{"formula": "tetragonal La2MnScO6", "sg": "P4/mmm", "case": "external pressure of 3 GPa", "xc": "PBEsol", "remark": "doubtful", "maximum local spin moment [Bohr magnetons]": 3.012}